Calculated properties

When tetrakis(dimethylamido)hafnium adsorbed on a full inhibitor layer of butanal (bound by butanal + H* → C4H9O*; 3.0 per nm²), less one molecule per cell, on hydroxylated monoclinic ZrO2 (-111) surface with a bridging OH density of 4.5 nm⁻² (slab cell with a surface area of 1.33 nm²) is calculated with r2SCAN+rVV10, the minimum N(molecule)–Zr(surface) distance is 2.37 Å, the minimum Hf(molecule)–O(surface) distance is 2.30 Å, the elevation of the precursor's Hf above the highest non-hydrogen atom of the undisturbed layer is -1.9 Å and the Bader charge of the adsorbate is 0.09 e.